When Zr2CuNaSe5 (Cmcm, No. 63) is calculated with r²SCAN + SOC, the valence spin splitting is 0.00 meV, the valence spin splitting coefficient α is 0.00 eV Å, the conduction spin splitting is 0.00 meV and the conduction spin splitting coefficient α is 0.00 eV Å.

We ran r²SCAN + SOC on Cu2BaGeS4 (I222, No. 23) and found that its valence spin splitting is 0.00 meV, its valence spin splitting coefficient α is 0.06 eV Å and its conduction spin splitting is 0.00 meV.

When KBPO4F (Cc) is calculated with r²SCAN + SOC, the valence spin splitting is 2 meV and the conduction spin splitting is 0.00 meV.

When HfBa2O2S2 (I4/mmm, No. 139) is calculated with r²SCAN + SOC, the valence spin splitting is 0.00 meV, the valence spin splitting coefficient α is 0.00 eV Å, the conduction spin splitting is 0.00 meV and the conduction spin splitting coefficient α is 0.00 eV Å.

We ran r²SCAN + SOC on Sn2In2CsCl7 (Imm2, No. 44) and found that its valence spin splitting is 13 meV and its conduction spin splitting is 190 meV.

We ran r²SCAN + SOC on Ca3C3Br2 (Cmcm, No. 63) and found that its valence spin splitting is 0.00 meV, its valence spin splitting coefficient α is 0.00 eV Å, its conduction spin splitting is 0.00 meV and its conduction spin splitting coefficient α is 0.00 eV Å.

We ran r²SCAN + SOC on La2(SeO4)3 (C2/c) and found that its valence spin splitting is 0.00 meV, its valence spin splitting coefficient α is 0.00 eV Å, its conduction spin splitting is 0.00 meV and its conduction spin splitting coefficient α is 0.00 eV Å.

When β-HfF4 is calculated with r²SCAN + SOC, the valence spin splitting is 0.00 meV, the valence spin splitting coefficient α is 0.00 eV Å, the conduction spin splitting is 0.00 meV and the conduction spin splitting coefficient α is 0.00 eV Å.

We ran r²SCAN + SOC on Zn7P10 (Fdd2, No. 43) and found that its valence spin splitting is 0.00 meV and its conduction spin splitting is 0.00 meV.

We ran r²SCAN + SOC on YKSeS (R3m, No. 160) and found that its valence spin splitting is 0.00 meV and its conduction spin splitting is 0.00 meV.

We ran r²SCAN + SOC on XeNO3F (P2_1/c, No. 14) and found that its valence spin splitting is 0.00 meV, its valence spin splitting coefficient α is 0.00 eV Å, its conduction spin splitting is 0.00 meV and its conduction spin splitting coefficient α is 0.00 eV Å.

We ran r²SCAN + SOC on YNaRb2Cl6 (P2_1/c, No. 14) and found that its valence spin splitting is 0.00 meV, its valence spin splitting coefficient α is 0.00 eV Å, its conduction spin splitting is 0.00 meV and its conduction spin splitting coefficient α is 0.00 eV Å.

We ran r²SCAN + SOC on ZnSr2H6 (P-3m1, No. 164) and found that its valence spin splitting is 0.00 meV, its valence spin splitting coefficient α is 0.00 eV Å, its conduction spin splitting is 0.00 meV and its conduction spin splitting coefficient α is 0.00 eV Å.

When Ba4As2Te (I4_1/amd, No. 141) is calculated with r²SCAN + SOC, the valence spin splitting is 0.00 meV, the valence spin splitting coefficient α is 0.00 eV Å, the conduction spin splitting is 0.00 meV and the conduction spin splitting coefficient α is 0.00 eV Å.

We ran r²SCAN + SOC on Rb2TiF6 (P63mc) and found that its valence spin splitting is 4 meV and its conduction spin splitting is 0.00 meV.

When RbSbH2Cl8 (P-1, No. 2) is calculated with r²SCAN + SOC, the valence spin splitting is 0.00 meV, the valence spin splitting coefficient α is 0.00 eV Å, the conduction spin splitting is 0.00 meV and the conduction spin splitting coefficient α is 0.00 eV Å.